## tetragonal Ti₈Co₅Ir₃ (space group I4/mmm)
PET-OMat-S (machine-learned potential) results
remark: doubtful: the cell and its end members may not have kept one structure
ΔE_mix vs. P4/mmm TiIr and P4/mmm TiCo: -9.336 meV per atom